DFT results

a-SiO2 surface at a coverage of 4.1 OH/nm², band of the symmetric Si-O stretch of O bonded to C and Si (mixed with the symmetric Si-O stretch of O bonded to two Si; one mode per cell) at the reacting site after the step O-H* + SiPh(OMe)3 → O-SiPh(OMe)2* + MeOH, computational cell 1.5 nm² in area
functional: r²SCAN+rVV10
remark: such values missed their lab check in r2SCAN+rVV10; one small patch, and a learned potential made the glass; the product may have lower forms
band position (harmonic approximation): 785 cm^-1

hydroxylated (-111)-oriented monoclinic HfO2 surface with 2.3 × 10¹⁴ terminal and 2.3 × 10¹⁴ bridging OH per cm², band of the O-H stretch of OH bonded to Hf (one mode per cell) at the reacting site before the step O-H* + O-MoO2Cl* → (O)2MoO2* + HCl (earlier: MoO2Cl2 binds at O-H and loses Cl as HCl), computational cell 1.3 nm² in area
functional: r²SCAN+rVV10
remark: such values missed their lab check in r2SCAN+rVV10; other bonds also changed, which the equation doesn't show
band position (harmonic approximation): 3814 cm^-1
ν_anh (Morse estimate): 3628 cm^-1
harmonic band position after H → D exchange: 2776 cm^-1